formula, symmetry, system, functional, cell length a [Å], c lattice constant [Å], mean dopant-site bond length (CN = 6) [Å], relative change in volume per atom [%]
rhombohedral MgPb3Se2Te2, "R3m, No. 160", "point defect Cl(Se) (next to 3 Mg and 3 Pb), substitution level 1/8", r2SCAN, 4.346, 44.14, 3.125, 0.548